{"formula": "BaSr2CaO4", "sg": "Cmmm, No. 65", "case": "-2.4% equibiaxial strain in (001)", "xc": "DFT (LDA)", "computed energy gap [eV]": 2.6}
{"formula": "TaNb3RuN5", "sg": "P3m1, No. 156", "xc": "DFT (PBEsol)", "computed energy gap [eV]": 0.0}
{"formula": "InAlS3", "sg": "R3c, No. 161", "case": "-4.5% [0001] uniaxial strain, lateral dimensions fixed", "xc": "DFT (PBEsol)", "computed energy gap [eV]": 1.9}
{"formula": "Mg2SeTe", "sg": "R-3m", "xc": "hybrid DFT (HSE06)", "computed energy gap [eV]": 1.2}